First-principles data

* α-cristobalite SiO₂(101) surface with 4.9 single silanol groups per nm², O atom (in C2H6AlO; bonded to H and Al; accepting an H bond from O) of the adsorbed product of the step O-AlEt2* + H2O → O-AlEt(OH)* + C2H6 (earlier: AlEt3 monomer binds at O-H and loses Et as C2H6), surface concentration Γ = 0.61 nm⁻²: r2SCAN ΔSCF on r2SCAN+rVV10 geometries (remark: its lab check passed, but had no case like this; the product may have lower forms) O 1s BE (vs. E_vac of the adsorbate-free surface, one-point calibration to experiment) 537.68 eV, O 1s core-level shift with respect to the substrate line -0.29 eV, initial-state contribution to the O 1s core-level shift relative to the substrate peak -0.80 eV, final-state term of ΔEB(O 1s) relative to the substrate peak 0.51 eV